At the GFN1-xTB (tight binding) level, indium gallium aluminum nitride (InGa<sub>4</sub>AlN<sub>6</sub>) (space group Cm, no. 8) (uniaxial strain ∥ [100]: +2%) shows a strain energy of 2.017 meV/atom and an axial stress under uniaxial loading (tensile positive) of 2.411 GPa.
According to GFN1-xTB (tight binding), Sn<sub>5</sub>SiGe<sub>6</sub> (space group P31m, no. 157) (strained +4.5% in shear between [1-100] and [11-20]) has a strain energy of 4.435 meV/atom and a τ of 1.099 GPa.
According to PBE, titanium oxide (TiO<sub>2</sub>) (space group P3<sub>2</sub>21, no. 154) (+1.6% (0001) biaxial strain) has a strain energy of 2.199 meV/atom and an average in-plane stress (tensile positive) of 1.116 GPa.
At the revPBE+D3(BJ) level, potassium cadmium phosphide (K<sub>4</sub>CdP<sub>2</sub>) (space group R-3m, no. 166) (uniaxial strain ∥ [0001]: +1%) shows a strain energy of 0.362 meV/atom and an axial stress under uniaxial loading (tensile positive) of 0.386 GPa.
At the MACE-MPA-0 (machine-learned potential) level, FeCo<sub>2</sub>Ni<sub>3</sub> intermetallic (space group P2/m, no. 10) (biaxially strained by +1.5% in the (001) plane, cell otherwise fixed) shows a strain energy of 7.383 meV/atom and an average in-plane stress (tensile positive) of 6.790 GPa.
At the MACE-MPA-0 (machine-learned potential) level, ordered Ge<sub>0.5</sub>Si<sub>0.5</sub>O<sub>2</sub> (space group Cc, no. 9) (+1.6% (001) biaxial strain) shows a strain energy of 1.847 meV/atom and an average in-plane stress (tensile positive) of 1.115 GPa.
According to WC, t-Te (uniaxial strain ∥ [11-20]: +1.6%) has a strain energy of 0.746 meV/atom and an axial stress under uniaxial loading (tensile positive) of 0.511 GPa.
According to PBEsol, willemite-II Si<sub>3</sub>N<sub>4</sub> (uniaxial strain ∥ [111]: +0.75%) has a strain energy of 0.758 meV/atom and an axial stress under uniaxial loading (tensile positive) of 3.596 GPa.